| Formula | Symmetry | Functional | Remark | E_mix (ref. SrSe and CaSe, both Fm-3m) [meV/atom] |
|---|---|---|---|---|
| SrCa3Se4 | Pm-3m | LDA | doubtful: it includes the strain energy of another functional's geometry | 24.07 |